Computed values

diamond cubic Si (Fd-3m), vacancy of Si, charge +1, spin 1/2, about D2d symmetry, nucleus: Si with 4 Si at 2.35 to 2.41 Å, 2.39 Å from the atom with the most spin, mean of 4 alike | PBEsol on HSE06 geometries (remark: the ground state is unsure; may not be the lowest state of this charge; not fully relaxed; not the lowest state that a search found; the isotropic part lacks core polarization) | A<sub>iso</sub>(²⁹Si) 2.27 MHz | silicon-29 dipolar hyperfine coupling constant (A∥ − A<sub>iso</sub>)/2 0.35 MHz